| formula | case | theory | remark | migration volume ΔV$_m$ = ∂E$_m$/∂P [Å³] | rate of change of the diffusion barrier with equibiaxial tensile strain in the (001) plane [meV/%] | smallest signed change in migration barrier per unit tensile strain over all orientations, uniaxial stress along [100] [meV/%] | maximum strain derivative of the migration barrier over orientations, uniaxial stress along [100] (tensile strain positive) [meV/%] |
|---|---|---|---|---|---|---|---|
| rhombohedral lanthanum aluminate | diffusion of O-site F via O vacancies, path: the lowest for long-range travel, charge +3 | DFT-r2SCAN | rough, as the host's stress is far from linear; the pair may not be bound; a rival form or path lies close; an unconfirmed saddle; not checked against measurements | 4.9 | -84 | -43 | 11 |